Relaxed structures from a DFT study of an adlayer of cod on Rh(100)

They can include metastable forms and reference structures, such as a clean host or a free molecule. Learned potentials proposed many of the starting structures, and made any amorphous part.

A slab (C64H96Rh125), relaxed in rev-vdW-DF2 with the first 75 atoms held:
285
Lattice="13.4753 0 0 0 13.4753 0 0 0 27.5" pbc="T T F"
Rh 0 0 6
Rh 2.695 0 6
Rh 5.39 0 6
Rh 8.085 0 6
Rh 10.78 0 6
Rh 0 2.695 6
Rh 2.695 2.695 6
Rh 5.39 2.695 6
Rh 8.085 2.695 6
Rh 10.78 2.695 6
Rh 0 5.39 6
Rh 2.695 5.39 6
Rh 5.39 5.39 6
Rh 8.085 5.39 6
Rh 10.78 5.39 6
Rh 0 8.085 6
Rh 2.695 8.085 6
Rh 5.39 8.085 6
Rh 8.085 8.085 6
Rh 10.78 8.085 6
Rh 0 10.78 6
Rh 2.695 10.78 6
Rh 5.39 10.78 6
Rh 8.085 10.78 6
Rh 10.78 10.78 6
Rh 1.348 1.348 7.906
Rh 4.043 1.348 7.906
Rh 6.738 1.348 7.906
Rh 9.433 1.348 7.906
Rh 12.128 1.348 7.906
Rh 1.348 4.043 7.906
Rh 4.043 4.043 7.906
Rh 6.738 4.043 7.906
Rh 9.433 4.043 7.906
Rh 12.128 4.043 7.906
Rh 1.348 6.738 7.906
Rh 4.043 6.738 7.906
Rh 6.738 6.738 7.906
Rh 9.433 6.738 7.906
Rh 12.128 6.738 7.906
Rh 1.348 9.433 7.906
Rh 4.043 9.433 7.906
Rh 6.738 9.433 7.906
Rh 9.433 9.433 7.906
Rh 12.128 9.433 7.906
Rh 1.348 12.128 7.906
Rh 4.043 12.128 7.906
Rh 6.738 12.128 7.906
Rh 9.433 12.128 7.906
Rh 12.128 12.128 7.906
Rh 0 0 9.811
Rh 2.695 0 9.811
Rh 5.39 0 9.811
Rh 8.085 0 9.811
Rh 10.78 0 9.811
Rh 0 2.695 9.811
Rh 2.695 2.695 9.811
Rh 5.39 2.695 9.811
Rh 8.085 2.695 9.811
Rh 10.78 2.695 9.811
Rh 0 5.39 9.811
Rh 2.695 5.39 9.811
Rh 5.39 5.39 9.811
Rh 8.085 5.39 9.811
Rh 10.78 5.39 9.811
Rh 0 8.085 9.811
Rh 2.695 8.085 9.811
Rh 5.39 8.085 9.811
Rh 8.085 8.085 9.811
Rh 10.78 8.085 9.811
Rh 0 10.78 9.811
Rh 2.695 10.78 9.811
Rh 5.39 10.78 9.811
Rh 8.085 10.78 9.811
Rh 10.78 10.78 9.811
Rh 1.34 1.343 11.707
Rh 4.062 1.351 11.715
Rh 1.33 4.04 11.688
Rh 4.048 4.044 11.703
Rh 12.108 4.014 11.727
Rh 6.724 6.726 11.708
Rh 9.441 6.744 11.711
Rh 12.132 6.732 11.712
Rh 1.39 6.754 11.742
Rh 4.047 6.774 11.732
Rh 1.344 9.412 11.732
Rh 4.043 9.427 11.73
Rh 6.748 9.433 11.711
Rh 12.119 9.428 11.737
Rh 1.343 12.134 11.719
Rh 4.036 12.148 11.726
Rh 6.746 12.141 11.73
Rh 12.144 12.14 11.746
Rh 9.432 1.333 11.792
Rh 12.104 1.332 11.76
Rh 6.757 1.361 11.753
Rh 6.725 4.021 11.755
Rh 9.43 4.042 11.755
Rh 9.447 9.418 11.757
Rh 9.43 12.136 11.756
Rh 2.681 2.693 13.472
Rh 0.028 5.364 13.479
Rh 2.677 5.438 13.536
Rh 8.033 5.376 13.52
Rh 5.364 10.798 13.498
Rh 8.098 10.765 13.524
Rh 13.45 10.79 13.53
Rh 2.711 13.469 13.536
Rh 5.398 0.05 13.566
Rh 8.129 2.667 13.641
Rh 13.469 2.652 13.564
Rh 5.324 5.404 13.627
Rh 10.768 5.405 13.552
Rh 0.005 8.016 13.601
Rh 8.078 7.986 13.56
Rh 5.451 8.122 13.598
Rh 2.654 10.775 13.568
Rh 10.787 10.79 13.63
Rh 10.799 13.425 13.632
Rh 0.081 0.029 13.704
Rh 5.309 2.729 13.678
Rh 10.781 2.772 13.696
Rh 10.837 8.057 13.66
Rh 2.763 8.183 13.762
Rh 7.99 13.423 13.772
H 3.029 4.356 14.869
C 4.104 4.83 15.245
H 11.628 5.986 15.18
H 2.139 1.144 15.282
H 0.117 9.966 15.293
C 11.527 7.103 15.431
H 7.143 10.191 15.382
C 1.084 0.819 15.54
H 9.761 4.679 15.452
C 6.277 8.29 15.539
C 5.692 0.078 15.64
C 0.24 2.028 15.571
C 9.029 2.705 15.621
C 4.747 3.527 15.607
C 10.157 3.646 15.614
C 12.929 7.556 15.584
C 7.589 7.653 15.579
C 2.192 10.414 15.579
H 0.473 11.722 15.633
C 10.524 12.749 15.635
H 9.436 12.869 15.624
H 0.079 4.094 15.699
C 10.892 11.337 15.692
H 7.013 11.924 15.72
H 3.608 13.095 15.716
H 1.699 3.558 15.798
H 7.344 3.958 15.761
H 1.311 6.469 15.843
H 8.392 8.384 15.778
H 4.651 11.704 15.786
C 7.045 13.013 15.77
H 9.352 1.699 15.883
H 12.715 1.78 15.913
C 2.607 9.043 15.883
C 0.76 10.691 15.887
H 5.641 1.123 15.959
H 5.741 3.749 15.993
H 3.543 6.743 16.045
H 5.503 7.677 16.018
H 1.763 8.359 16.006
H 5.491 10.266 16.004
H 2.854 11.154 16.037
H 11.945 11.222 15.958
H 12.916 8.543 16.051
C 6.411 9.684 16.064
H 8.984 10.532 16.112
C 0.702 3.326 16.183
C 4.549 12.726 16.177
H 11.005 1.224 16.314
H 7.041 2.304 16.324
C 7.769 3.123 16.346
H 13.337 5.599 16.262
H 8.512 5.839 16.269
H 12.305 0.055 16.422
H 3.959 1.65 16.391
C 3.697 5.724 16.421
H 6.76 5.872 16.381
C 0.342 6.575 16.354
H 9.747 7.729 16.443
H 10.317 9.423 16.392
H 11.901 4.46 16.486
C 7.662 6.482 16.52
C 9.998 10.456 16.534
C 11.236 0.192 16.588
C 3.993 2.706 16.677
H 2.952 3.024 16.681
H 2.7 5.375 16.732
C 10.658 7.188 16.686
H 1.906 12.673 16.664
H 11.726 2.757 16.844
C 11.167 3.691 16.756
C 1.178 13.47 16.828
H 8.387 0.876 16.882
H 10.324 6.173 16.918
H 4.206 9.896 17.012
C 7.822 13.428 17.016
H 4.237 8.152 17.055
C 3.568 9.011 17.07
H 0.236 12.971 17.074
H 8.572 12.657 17.178
H 8.06 9.315 17.322
C 0.383 10.337 17.343
H 0.416 9.251 17.403
H 5.492 5.096 17.458
C 7.057 9.725 17.458
H 12.816 10.629 17.511
H 8.526 4.592 17.627
C 0.666 3.59 17.726
C 4.599 5.696 17.672
H 11.965 8.603 17.713
C 4.28 12.705 17.699
H 2.339 1.538 17.827
C 7.938 3.689 17.772
H 7.167 10.77 17.752
H 3.298 12.237 17.822
H 0.12 4.527 17.863
H 4.96 6.705 17.894
C 0.637 6.823 17.856
H 4.166 0.273 18.011
H 1.697 3.816 18.049
C 7.829 6.907 18.023
C 11.247 7.816 17.976
H 0.846 7.883 17.994
C 10.976 0.084 18.122
C 1.617 0.765 18.1
H 5.598 2.931 18.135
H 6.955 4.027 18.128
H 1.583 6.311 18.083
H 8.731 7.532 18.073
C 9.892 10.767 18.071
H 6.326 0.954 18.224
C 4.51 2.786 18.152
C 10.719 4.049 18.199
H 10.156 4.993 18.187
H 9.167 11.576 18.218
C 7.065 0.15 18.35
H 9.898 0.131 18.322
H 11.396 1.007 18.54
H 10.428 8.328 18.493
C 3 9.034 18.52
C 1.204 10.86 18.478
H 4.367 1.808 18.628
H 8.066 6.011 18.609
C 6.436 8.932 18.552
H 9.433 9.896 18.558
C 0.095 2.623 18.715
H 11.638 4.305 18.73
H 2.394 8.143 18.713
C 5.192 12.022 18.658
H 2.145 0.055 18.751
C 8.624 2.913 18.837
C 6.759 7.652 18.774
C 11.122 11.148 18.824
C 11.585 12.402 18.85
C 0.524 1.376 18.899
C 3.934 5.119 18.88
C 13.119 6.436 18.911
C 9.94 3.066 19.013
C 11.862 6.882 18.97
C 2.287 10.271 19.001
H 0.837 11.761 18.974
C 6.421 12.435 18.971
H 7.821 0.523 19.054
C 3.879 3.797 19.076
H 3.88 8.893 19.165
H 5.726 9.422 19.218
H 4.785 11.145 19.165
H 12.802 3.002 19.392
H 11.641 10.375 19.401
H 8.039 2.299 19.521
H 12.471 12.607 19.453
H 3.454 5.798 19.593
H 6.292 7.126 19.614
H 0.083 0.778 19.701
H 0.005 5.776 19.707
H 7.001 11.875 19.714
H 10.452 2.538 19.823
H 11.224 6.554 19.798
H 3.349 3.403 19.95
H 2.716 10.743 19.893

A slab (C64H96Rh125), relaxed in rev-vdW-DF2 with the first 75 atoms held:
285
Lattice="13.4753 0 0 0 13.4753 0 0 0 27.5" pbc="T T F"
Rh 0 0 6
Rh 2.695 0 6
Rh 5.39 0 6
Rh 8.085 0 6
Rh 10.78 0 6
Rh 0 2.695 6
Rh 2.695 2.695 6
Rh 5.39 2.695 6
Rh 8.085 2.695 6
Rh 10.78 2.695 6
Rh 0 5.39 6
Rh 2.695 5.39 6
Rh 5.39 5.39 6
Rh 8.085 5.39 6
Rh 10.78 5.39 6
Rh 0 8.085 6
Rh 2.695 8.085 6
Rh 5.39 8.085 6
Rh 8.085 8.085 6
Rh 10.78 8.085 6
Rh 0 10.78 6
Rh 2.695 10.78 6
Rh 5.39 10.78 6
Rh 8.085 10.78 6
Rh 10.78 10.78 6
Rh 1.348 1.348 7.906
Rh 4.043 1.348 7.906
Rh 6.738 1.348 7.906
Rh 9.433 1.348 7.906
Rh 12.128 1.348 7.906
Rh 1.348 4.043 7.906
Rh 4.043 4.043 7.906
Rh 6.738 4.043 7.906
Rh 9.433 4.043 7.906
Rh 12.128 4.043 7.906
Rh 1.348 6.738 7.906
Rh 4.043 6.738 7.906
Rh 6.738 6.738 7.906
Rh 9.433 6.738 7.906
Rh 12.128 6.738 7.906
Rh 1.348 9.433 7.906
Rh 4.043 9.433 7.906
Rh 6.738 9.433 7.906
Rh 9.433 9.433 7.906
Rh 12.128 9.433 7.906
Rh 1.348 12.128 7.906
Rh 4.043 12.128 7.906
Rh 6.738 12.128 7.906
Rh 9.433 12.128 7.906
Rh 12.128 12.128 7.906
Rh 0 0 9.811
Rh 2.695 0 9.811
Rh 5.39 0 9.811
Rh 8.085 0 9.811
Rh 10.78 0 9.811
Rh 0 2.695 9.811
Rh 2.695 2.695 9.811
Rh 5.39 2.695 9.811
Rh 8.085 2.695 9.811
Rh 10.78 2.695 9.811
Rh 0 5.39 9.811
Rh 2.695 5.39 9.811
Rh 5.39 5.39 9.811
Rh 8.085 5.39 9.811
Rh 10.78 5.39 9.811
Rh 0 8.085 9.811
Rh 2.695 8.085 9.811
Rh 5.39 8.085 9.811
Rh 8.085 8.085 9.811
Rh 10.78 8.085 9.811
Rh 0 10.78 9.811
Rh 2.695 10.78 9.811
Rh 5.39 10.78 9.811
Rh 8.085 10.78 9.811
Rh 10.78 10.78 9.811
Rh 4.034 1.327 11.727
Rh 12.142 1.343 11.732
Rh 6.742 1.362 11.737
Rh 9.432 1.356 11.724
Rh 4.039 4.027 11.717
Rh 9.407 4.025 11.74
Rh 12.143 4.067 11.735
Rh 1.343 6.744 11.73
Rh 4.043 6.742 11.719
Rh 6.732 6.73 11.739
Rh 9.425 6.758 11.714
Rh 12.133 6.765 11.747
Rh 1.342 9.442 11.739
Rh 4.035 9.426 11.712
Rh 6.737 9.412 11.709
Rh 9.43 9.424 11.701
Rh 12.159 9.405 11.737
Rh 4.04 12.133 11.723
Rh 6.741 12.133 11.723
Rh 9.429 12.15 11.712
Rh 12.162 12.159 11.742
Rh 1.371 1.306 11.772
Rh 6.759 4.037 11.755
Rh 1.348 4.055 11.752
Rh 1.34 12.153 11.77
Rh 10.802 0.006 13.543
Rh 2.691 2.675 13.523
Rh 10.784 2.692 13.514
Rh 10.731 5.435 13.518
Rh 2.722 8.063 13.515
Rh 8.088 8.072 13.536
Rh 5.391 10.71 13.543
Rh 0.008 10.798 13.548
Rh 2.698 10.787 13.537
Rh 8.113 10.777 13.496
Rh 10.776 10.771 13.479
Rh 5.417 13.464 13.515
Rh 8.105 0.015 13.619
Rh 0.002 2.698 13.589
Rh 5.418 2.659 13.561
Rh 2.71 5.402 13.647
Rh 5.344 5.356 13.554
Rh 8.092 5.407 13.62
Rh 13.467 5.405 13.562
Rh 5.412 8.071 13.666
Rh 10.734 8.147 13.671
Rh 13.458 0.106 13.828
Rh 8.114 2.6 13.814
Rh 0.014 8.109 13.78
Rh 2.786 13.451 13.823
H 4.688 2.827 15.362
H 10.713 3.387 15.404
C 4.739 4.972 15.51
C 10.146 5.439 15.525
C 5.676 10.052 15.523
C 10.73 10.358 15.5
H 12.814 10.918 15.496
H 6.756 11.927 15.469
H 2.911 3.978 15.63
H 8.514 4.134 15.648
C 8.701 5.22 15.64
H 1.051 6.491 15.554
H 2.811 8.139 15.631
H 7.074 8.458 15.637
H 2.419 9.847 15.598
C 8.207 0.387 15.707
C 13.334 2.409 15.664
C 3.289 5.011 15.667
C 0.698 8.556 15.73
C 5.974 8.621 15.659
C 10.725 8.918 15.701
H 7.754 10.482 15.725
C 2.812 12.332 15.747
H 10.153 13.015 15.706
H 12.282 2.619 15.846
H 6.318 3.538 15.796
C 0.264 7.202 15.806
H 9.769 10.78 15.791
H 3.595 11.565 15.754
C 3.396 0.163 15.857
C 0.091 0.996 15.917
C 8.458 1.82 15.895
H 9.539 2.013 15.946
H 0.763 4.334 15.893
H 12.019 4.466 15.912
H 10.51 6.403 15.873
H 11.729 8.534 15.871
H 7.196 0.139 16.049
C 5.244 3.638 15.954
C 10.95 4.292 16.033
H 5.249 5.815 15.975
H 4.716 10.296 16.004
C 6.785 10.961 15.992
H 11.706 12.174 15.979
H 1.14 0.807 16.121
C 2.113 8.895 16.069
C 11.875 11.108 16.091
H 2.762 0.978 16.232
H 5.325 1.077 16.17
H 0.017 9.275 16.177
H 0.718 12.373 16.177
H 5.311 12.794 16.235
H 1.791 2.963 16.331
C 0.768 3.358 16.405
H 8.908 11.961 16.393
C 9.249 12.994 16.355
C 4.745 0.212 16.514
H 11.629 0.604 16.645
H 7.825 6.971 16.568
H 4.298 7.728 16.637
H 8.797 9.052 16.642
H 1.476 10.89 16.615
C 1.631 11.964 16.605
H 6.878 5.511 16.662
C 7.901 5.896 16.735
H 2.902 6.822 16.677
H 9.514 7.459 16.715
C 9.746 8.517 16.788
H 1.667 5.636 16.869
H 12.714 5.657 16.866
C 2.745 5.767 16.859
C 12.862 6.735 16.945
H 11.862 7.17 16.945
C 5.341 7.939 16.863
C 12.653 0.462 17.01
H 6.691 1.883 17.017
H 7.523 3.418 17.041
H 5.812 6.974 17.05
C 7.675 2.338 17.113
H 12.807 12.874 17.133
H 9.473 3.631 17.349
C 4.83 3.333 17.418
C 10.529 3.871 17.442
H 3.732 3.254 17.453
H 12.382 9.583 17.46
C 12.232 10.665 17.517
C 6.705 11.23 17.506
C 2.353 8.966 17.619
H 10.037 0.973 17.745
H 5.215 2.365 17.712
H 11.036 2.932 17.696
H 5.636 11.318 17.739
H 7.143 12.211 17.722
H 3.063 9.783 17.786
H 13.213 11.072 17.771
C 9.706 13.401 17.769
C 0.431 3.564 17.906
H 2.866 8.054 17.94
H 1.895 0.1 17.986
H 12.82 3.531 18.023
C 1.815 12.482 18.046
H 10.583 12.79 17.983
C 4.601 0.282 18.07
H 4.816 9.643 18.108
H 0.729 4.574 18.195
C 8.28 5.634 18.237
C 5.377 8.707 18.209
H 3.86 1.067 18.298
C 3.145 5.495 18.343
C 10.157 8.662 18.29
C 5.31 4.339 18.399
H 0.958 6.428 18.404
C 0.002 6.951 18.362
C 7.325 10.199 18.381
H 5.567 0.622 18.476
C 12.666 1.006 18.493
H 7.953 4.613 18.462
C 10.663 4.877 18.529
H 11.036 8.02 18.461
H 11.97 1.852 18.574
C 8.076 2.127 18.618
C 1.204 9.175 18.566
H 0.897 12.278 18.62
H 2.641 4.573 18.663
C 6.733 9.048 18.714
H 8.328 10.413 18.737
C 11.322 10.871 18.677
H 9.095 2.494 18.811
H 6.299 4.213 18.825
C 4.564 5.371 18.785
C 9.661 5.705 18.839
H 7.609 6.284 18.819
H 9.34 8.166 18.825
C 2.984 11.975 18.837
C 4.201 12.531 18.838
C 1.048 2.595 18.862
H 2.677 6.297 18.934
H 4.832 8.099 18.948
C 0.218 8.332 18.889
C 8.73 13.237 18.88
C 10.406 9.958 19.01
H 12.205 0.21 19.098
C 0.471 1.425 19.145
H 11.588 4.908 19.109
H 12.816 6.421 19.064
H 1.183 10.139 19.077
H 7.419 2.806 19.181
C 7.952 0.777 19.256
H 1.982 2.868 19.365
H 7.251 8.333 19.362
H 11.5 11.712 19.353
H 8.684 12.279 19.401
H 4.95 6.078 19.524
H 2.82 11.132 19.515
H 4.953 12.111 19.514
H 12.965 8.692 19.624
H 9.795 6.381 19.686
H 0.925 0.763 19.887
H 9.865 10.09 19.954
H 7.253 0.662 20.09

A slab (C72H108Rh125), relaxed in rev-vdW-DF2 with the first 75 atoms held:
305
Lattice="13.4753 0 0 0 13.4753 0 0 0 27.5" pbc="T T F"
Rh 0 0 6
Rh 2.695 0 6
Rh 5.39 0 6
Rh 8.085 0 6
Rh 10.78 0 6
Rh 0 2.695 6
Rh 2.695 2.695 6
Rh 5.39 2.695 6
Rh 8.085 2.695 6
Rh 10.78 2.695 6
Rh 0 5.39 6
Rh 2.695 5.39 6
Rh 5.39 5.39 6
Rh 8.085 5.39 6
Rh 10.78 5.39 6
Rh 0 8.085 6
Rh 2.695 8.085 6
Rh 5.39 8.085 6
Rh 8.085 8.085 6
Rh 10.78 8.085 6
Rh 0 10.78 6
Rh 2.695 10.78 6
Rh 5.39 10.78 6
Rh 8.085 10.78 6
Rh 10.78 10.78 6
Rh 1.348 1.348 7.906
Rh 4.043 1.348 7.906
Rh 6.738 1.348 7.906
Rh 9.433 1.348 7.906
Rh 12.128 1.348 7.906
Rh 1.348 4.043 7.906
Rh 4.043 4.043 7.906
Rh 6.738 4.043 7.906
Rh 9.433 4.043 7.906
Rh 12.128 4.043 7.906
Rh 1.348 6.738 7.906
Rh 4.043 6.738 7.906
Rh 6.738 6.738 7.906
Rh 9.433 6.738 7.906
Rh 12.128 6.738 7.906
Rh 1.348 9.433 7.906
Rh 4.043 9.433 7.906
Rh 6.738 9.433 7.906
Rh 9.433 9.433 7.906
Rh 12.128 9.433 7.906
Rh 1.348 12.128 7.906
Rh 4.043 12.128 7.906
Rh 6.738 12.128 7.906
Rh 9.433 12.128 7.906
Rh 12.128 12.128 7.906
Rh 0 0 9.811
Rh 2.695 0 9.811
Rh 5.39 0 9.811
Rh 8.085 0 9.811
Rh 10.78 0 9.811
Rh 0 2.695 9.811
Rh 2.695 2.695 9.811
Rh 5.39 2.695 9.811
Rh 8.085 2.695 9.811
Rh 10.78 2.695 9.811
Rh 0 5.39 9.811
Rh 2.695 5.39 9.811
Rh 5.39 5.39 9.811
Rh 8.085 5.39 9.811
Rh 10.78 5.39 9.811
Rh 0 8.085 9.811
Rh 2.695 8.085 9.811
Rh 5.39 8.085 9.811
Rh 8.085 8.085 9.811
Rh 10.78 8.085 9.811
Rh 0 10.78 9.811
Rh 2.695 10.78 9.811
Rh 5.39 10.78 9.811
Rh 8.085 10.78 9.811
Rh 10.78 10.78 9.811
Rh 1.379 1.327 11.726
Rh 9.434 1.338 11.727
Rh 12.112 1.327 11.713
Rh 1.373 4.05 11.712
Rh 6.723 4.048 11.713
Rh 9.45 4.03 11.712
Rh 12.121 4.039 11.692
Rh 4.059 4.065 11.748
Rh 1.384 6.745 11.722
Rh 12.121 6.747 11.686
Rh 9.412 6.755 11.729
Rh 1.348 9.438 11.727
Rh 4.034 9.432 11.722
Rh 6.733 9.425 11.739
Rh 9.428 9.436 11.724
Rh 12.127 9.425 11.713
Rh 1.375 12.143 11.738
Rh 9.435 12.122 11.738
Rh 12.113 12.131 11.716
Rh 4.051 1.325 11.769
Rh 6.72 1.316 11.752
Rh 4.057 6.725 11.778
Rh 6.721 6.762 11.758
Rh 4.037 12.147 11.758
Rh 6.734 12.146 11.79
Rh 0.014 0.013 13.523
Rh 2.667 2.695 13.522
Rh 5.415 2.695 13.528
Rh 8.095 2.705 13.491
Rh 13.454 2.691 13.47
Rh 8.075 5.356 13.509
Rh 10.756 5.364 13.505
Rh 13.447 5.445 13.497
Rh 10.772 8.089 13.496
Rh 5.394 10.804 13.545
Rh 8.103 10.782 13.533
Rh 13.47 10.811 13.523
Rh 2.645 8.044 13.575
Rh 5.292 8.14 13.646
Rh 13.454 8.078 13.627
Rh 2.68 10.778 13.648
Rh 10.756 13.451 13.553
Rh 8.07 0.053 13.726
Rh 10.82 2.653 13.692
Rh 2.704 5.404 13.686
Rh 8.08 8.056 13.747
Rh 10.863 10.745 13.668
Rh 2.727 0.002 13.773
Rh 5.511 5.387 13.835
Rh 5.331 13.411 13.835
H 2.252 8.695 15.319
C 4.413 9.161 15.314
H 9.486 9.816 15.29
H 5.032 10.112 15.346
H 4.601 3.038 15.372
H 10.884 6.087 15.372
C 12.991 6.057 15.434
C 8.447 9.493 15.425
C 2.987 9.588 15.391
H 11.715 1.032 15.527
C 13.011 2.7 15.468
C 2.705 3.997 15.472
C 7.798 5.15 15.535
H 11.892 7.867 15.532
C 13.075 11.022 15.54
H 9.558 1.42 15.569
H 11.546 4.422 15.583
H 7.998 6.211 15.647
C 12.94 7.516 15.624
H 13.129 13.138 15.558
C 9.067 0.463 15.71
C 7.648 0.566 15.717
C 11.666 2.134 15.652
H 9.049 3.393 15.7
H 13.047 3.766 15.685
C 11.626 10.909 15.703
H 11.214 11.924 15.724
H 1.416 1.742 15.766
H 3.291 1.949 15.783
H 1.67 3.844 15.751
C 3.153 5.329 15.757
H 4.242 5.438 15.757
H 0.176 10.149 15.841
H 7.627 11.425 15.818
H 2.988 12.09 15.79
C 6.403 4.956 15.914
C 11.696 5.466 15.867
H 0.371 5.582 15.916
C 8.306 8.148 15.886
H 1.196 12.371 15.939
C 3.278 13.127 15.949
H 6.085 2.008 15.951
C 3.654 2.961 15.97
H 6.123 3.906 15.957
H 5.656 7.634 16.009
H 7.174 13.123 16.012
C 4.734 13.257 15.988
H 9.794 4.848 16.101
H 6.556 10.072 16.106
C 0.13 12.287 16.121
H 7.689 2.609 16.175
C 8.856 4.343 16.232
H 10.328 7.771 16.217
C 7.58 10.403 16.222
H 4.999 0.793 16.294
C 0.523 2.005 16.342
H 7.31 7.98 16.299
C 7.057 1.763 16.395
C 4.839 8.234 16.433
H 5.154 11.25 16.508
H 9.558 12.025 16.506
H 0.055 1.075 16.638
H 2.409 7.094 16.552
H 4.029 7.525 16.558
H 9.292 6.446 16.672
C 9.387 7.523 16.714
H 1.187 7.906 16.7
H 1.796 10.849 16.683
H 10.108 9.817 16.755
C 2.676 10.213 16.781
C 9.653 13.075 16.797
C 2.463 6.054 16.866
C 0.138 8.056 16.866
H 0.025 9.137 16.933
H 11.664 9.112 16.873
C 11.151 10.07 16.884
C 5.38 12.23 16.922
H 6.454 12.312 16.864
H 10.721 13.283 16.877
H 1.551 0.326 16.963
H 10.02 2.214 16.991
C 11.081 2.466 17.024
H 1.436 5.697 16.966
H 3.506 10.878 17
C 2.597 0.273 17.178
H 11.124 3.541 17.178
C 6.084 5.751 17.212
H 5.056 6.087 17.157
H 6.712 6.643 17.178
H 2.925 1.297 17.293
H 5.033 3.784 17.338
C 4.171 3.129 17.429
C 11.471 5.695 17.373
H 0.536 3.852 17.474
H 11.386 6.771 17.476
C 0.886 2.812 17.587
H 1.96 2.914 17.624
H 5.747 9.771 17.625
C 13.219 12.514 17.607
H 12.139 12.675 17.605
H 4.547 2.135 17.675
H 7.484 3.73 17.699
C 8.528 4.032 17.702
H 10.514 5.273 17.671
H 2.341 8.302 17.744
C 7.982 10.504 17.717
H 9.034 10.77 17.721
C 5.354 8.765 17.79
C 6.823 1.607 17.932
H 9.086 3.14 17.98
H 6.242 8.177 18.023
C 2.415 9.342 18.038
H 7.899 12.943 17.953
H 0.164 13.454 17.969
H 6.271 0.67 18.064
H 7.47 11.389 18.067
H 6.112 2.379 18.208
C 9.553 7.827 18.243
C 8.946 13.148 18.188
C 2.993 6.055 18.316
C 13.278 7.619 18.334
C 11.229 10.64 18.334
H 10.888 11.678 18.321
H 11.222 0.746 18.368
C 11.465 1.815 18.39
C 12.49 5.276 18.363
H 3.958 6.568 18.402
H 10.453 8.436 18.369
H 1.429 9.627 18.4
C 5.13 12.059 18.466
H 12.273 8.003 18.574
H 4.27 11.396 18.601
C 0.025 11.478 18.642
H 2.637 12.102 18.649
C 2.63 13.2 18.644
C 3.438 3.564 18.67
C 6.219 5.3 18.718
H 9.807 6.878 18.714
H 12.47 4.277 18.798
C 13.336 6.201 18.817
C 7.801 9.534 18.842
H 5.974 11.462 18.832
H 9.3 12.298 18.781
C 0.451 2.322 18.92
H 5.861 4.276 18.898
C 8.653 4.935 18.884
H 2.321 6.728 18.865
C 7.862 1.679 19.014
H 10.68 2.233 19.043
H 0.473 8.21 18.967
H 10.495 10.109 18.956
C 12.55 10.621 19.015
H 1.675 0.036 19.084
C 8.863 0.814 19.133
C 3.024 4.769 19.071
C 8.492 8.425 19.091
C 4.601 8.888 19.08
C 12.696 1.924 19.229
C 3.344 9.304 19.205
H 0.969 11.498 19.18
H 5.497 5.928 19.261
H 3.345 2.768 19.413
H 9.598 4.986 19.435
C 7.541 5.458 19.401
C 4.94 13.188 19.422
C 3.716 0.228 19.532
H 0.559 5.952 19.62
H 7.089 9.854 19.61
H 1.196 2.347 19.721
H 7.722 2.459 19.77
H 12.714 9.928 19.845
H 9.521 0.836 20.004
H 8.306 7.922 20.043
H 5.216 8.768 19.98
H 5.763 0.027 20.071
H 2.643 4.829 20.098
H 2.923 9.482 20.201
H 3.483 0.986 20.285
H 12.514 1.591 20.26
H 7.552 5.965 20.369
